DFT results

## Ba1 P3 (C2/m)
AM05 results
volume per atom: 24.4 A^3/atom

## As4 In5 Sb1 (I-4m2)
GFN1-xTB (tight binding) results
volume per atom: 29.4 A^3/atom